a-SiBCN (8 at.% H, Si28B24N54C8H10 supercell), reaction B-N + HBr → B-Br + H-N of one molecule with one B-N bond, at one 1.44 Å bond picked as typical, with the attacked B bonded to 2 N and 1 C, and the leaving N to 1 H and 2 B at angles of 104° and 114° to the bond, in the product
functional: r²SCAN+rVV10
remark: the glass is a bond-switching model; the molecule splits at another bond first
atoms-in-molecules (AIM) charge on the B undergoing attack: 1.98 e
net atomic charge of the leaving N from Bader analysis: -1.59 e
Bader charge of the bromine from the molecule: -0.64 e
atoms-in-molecules (AIM) net charge of the transferred hydrogen: 0.42 e